Simulation summary

Calculations on Ce2NCl3 (space group Ibam) with HSE06 hybrid DFT yield a largest sphere-integrated Ce moment magnitude of 0.94 μ_B. With r2SCAN+rVV10, we obtain for Y6AsTe2Se3 (space group C2/m) a Drude plasma frequency of 2.92 eV, a root-mean-square Fermi velocity of 4.63 ×10⁵ m/s, a resistivity–mean free path product (ρλ) of 28.5 ×10⁻¹⁶ Ω m², an ωp,min of 2.84 eV, a maximum Drude plasma frequency of 2.99 eV and a resistivity–mean free path product along the best axis of 27.3 ×10⁻¹⁶ Ω m².